Simulation summary

TiPtAl in P6_3/mmc, +2.4% uniaxial strain along [11-20], other dimensions held
functional: r2SCAN
density of states within about 0.2 eV of the Fermi level: 0.624 states/eV per atom
energy relative to the unstrained cell: 8.157 meV/atom
uniaxial stress, positive in tension: 6.887 GPa

FeIrSi8 in Cmmm
functional: PBEsol
density of states within about 0.2 eV of the Fermi level: 0.299 states/eV per atom
shear modulus (Hill average): 67.34 GPa
Young's modulus (Hill average): 176.9 GPa
Poisson's ratio (Hill average): 0.314
longitudinal speed of sound in a polycrystal: 6.847 km/s
transverse speed of sound in a polycrystal: 3.566 km/s

cobalt distannide (CoSn2) in Fm-3m
functional: WC
density of states within about 0.2 eV of the Fermi level: 0.576 states/eV per atom
mean Fermi velocity: 5.662 10⁵ m/s

Hf4RhIn in P4/mmm, +1.2% biaxial strain in the (001) plane
functional: PBEsol
density of states within about 0.2 eV of the Fermi level: 0.670 states/eV per atom
energy relative to the unstrained cell: 1.879 meV/atom
mean in-plane stress, positive in tension: 1.314 GPa

TiV2Si2C5 in P3m1, on the lattice of TiNb2Si2C5
functional: HSE06
density of states within about 0.2 eV of the Fermi level: 0.302 states/eV per atom

W3Ir in Pm-3n
functional: BEEF-vdW
density of states within about 0.2 eV of the Fermi level: 1.003 states/eV per atom
shear modulus (Hill average): 134.0 GPa
Young's modulus (Hill average): 351.3 GPa
elastic constant C11: 604.7 GPa
elastic constant C12: 161.8 GPa
elastic constant C44: 94.59 GPa

Zr3BC3 in P4/mmm
functional: BLYP
density of states within about 0.2 eV of the Fermi level: 0.241 states/eV per atom

TiNbMoZn in P4mm
functional: r2SCAN
density of states within about 0.2 eV of the Fermi level: 0.815 states/eV per atom
mean Fermi velocity: 2.865 10⁵ m/s
Drude plasma energy (mean over directions): 4.154 eV
Drude plasma energy (in the basal plane): 4.248 eV
Drude plasma energy (along c): 3.960 eV
resistivity times mean free path, ρλ (mean over directions): 11.25 10⁻¹⁶ Ω m²

CaCdCu in P4/nmm
functional: HSE06
density of states within about 0.2 eV of the Fermi level: 0.519 states/eV per atom

HfTa3CN3 in Pm-3m
functional: r2SCAN
density of states within about 0.2 eV of the Fermi level: 0.387 states/eV per atom

CdPdAu6 in I4/mmm, at 4 GPa
functional: WC
remark: doubtful
density of states within about 0.2 eV of the Fermi level: 0.307 states/eV per atom

indium(I) selenide (In2Se) in P-3m1, on the lattice of In2Te
functional: WC
density of states within about 0.2 eV of the Fermi level: 0.238 states/eV per atom
mean Fermi velocity: 5.839 10⁵ m/s

NbRuSi2 in P4/nmm
functional: PBEsol
density of states within about 0.2 eV of the Fermi level: 0.625 states/eV per atom
shear modulus (Hill average): 91.10 GPa
Young's modulus (Hill average): 232.7 GPa
elastic constant C11: 264.6 GPa
elastic constant C12: 156.8 GPa
elastic constant C13: 108.7 GPa

ErNbSi in P4/nmm
functional: HSE06
remark: doubtful: the run may have ended in a false, metastable or unconverged electronic or spin state
density of states within about 0.2 eV of the Fermi level: 1.130 states/eV per atom
spin polarisation near the Fermi level: -88.56 %
largest spin moment on one atom: 2.408 μB

La3BiAs2 in Immm
functional: PBEsol
density of states within about 0.2 eV of the Fermi level: 0.162 states/eV per atom
shear modulus (Hill average): 35.81 GPa
Young's modulus (Hill average): 90.44 GPa
Poisson's ratio (Hill average): 0.263
longitudinal speed of sound in a polycrystal: 3.988 km/s
transverse speed of sound in a polycrystal: 2.262 km/s

Ni6AlAs in P4/mmm
functional: rev-vdW-DF2
density of states within about 0.2 eV of the Fermi level: 0.707 states/eV per atom

TiPt2Se4Te2 in P-3m1, -1% uniaxial strain along [11-20]
functional: r2SCAN+D3(BJ)
density of states within about 0.2 eV of the Fermi level: 0.294 states/eV per atom
spin polarisation near the Fermi level: 61.94 %
largest spin moment on one atom: 0.265 μB
energy relative to the unstrained cell: 0.748 meV/atom
uniaxial stress, positive in tension: -1.066 GPa

ZrRhPtAu in Pmmm
functional: MS-B86bl
density of states within about 0.2 eV of the Fermi level: 0.100 states/eV per atom

ZnHf4InC2 in P-6m2
functional: HISS
density of states within about 0.2 eV of the Fermi level: 0.325 states/eV per atom

CuPS in Pmn2_1
functional: r2SCAN-L
density of states within about 0.2 eV of the Fermi level: 0.351 states/eV per atom

ReCoB2 in Amm2
functional: r2SCAN
density of states within about 0.2 eV of the Fermi level: 0.522 states/eV per atom
mean Fermi velocity: 2.986 10⁵ m/s

Nb3Au2 in I4/mmm, +1.2% biaxial strain in the (001) plane
functional: r2SCAN+rVV10
density of states within about 0.2 eV of the Fermi level: 0.640 states/eV per atom

Ti4CO in P2/m
functional: MS0
density of states within about 0.2 eV of the Fermi level: 0.732 states/eV per atom

W3Al4 in I4/mmm
functional: PBEsol
density of states within about 0.2 eV of the Fermi level: 0.663 states/eV per atom
shear modulus (Hill average): 81.18 GPa
Young's modulus (Hill average): 211.1 GPa
elastic constant C11: 224.2 GPa
elastic constant C12: 169.0 GPa
elastic constant C13: 130.3 GPa

ZrIr2In in Fm-3m
functional: PBEsol
density of states within about 0.2 eV of the Fermi level: 0.968 states/eV per atom
mean Fermi velocity: 3.046 10⁵ m/s

Ti4TaAg3Al2 in P4mm, on the lattice of Ti4TaRu3Al2
functional: PBEsol
density of states within about 0.2 eV of the Fermi level: 0.981 states/eV per atom
spin polarisation near the Fermi level: 1.96 %
largest spin moment on one atom: 0.469 μB

LaAgZnGa2 in I-4m2
functional: PBEsol+SOC
density of states within about 0.2 eV of the Fermi level: 0.391 states/eV per atom

C15 NbCo2 in Fd-3m, +3% biaxial strain in the (001) plane
functional: LDA (VWN)
density of states within about 0.2 eV of the Fermi level: 1.673 states/eV per atom

NbVAu2 in P4/mmm, +1.5% biaxial strain in the (110) plane, other dimensions held
functional: PBEsol
density of states within about 0.2 eV of the Fermi level: 1.136 states/eV per atom
mean Fermi velocity: 3.473 10⁵ m/s
energy relative to the unstrained cell: 10.13 meV/atom
mean in-plane stress, positive in tension: 6.364 GPa

Sr2Sc in I4/mmm
functional: PBEsol
remark: doubtful
density of states within about 0.2 eV of the Fermi level: 1.697 states/eV per atom
Drude plasma energy (mean over directions): 1.685 eV
Drude plasma energy (in the basal plane): 1.860 eV
Drude plasma energy (along c): 1.263 eV

Ge5Sn in I-4m2
functional: LDA
density of states within about 0.2 eV of the Fermi level: 0.059 states/eV per atom

Hf2Pd3Ag in P4mm, +0.5% uniaxial strain along [001]
functional: r2SCAN
density of states within about 0.2 eV of the Fermi level: 0.341 states/eV per atom
energy relative to the unstrained cell: 0.282 meV/atom
uniaxial stress, positive in tension: 0.918 GPa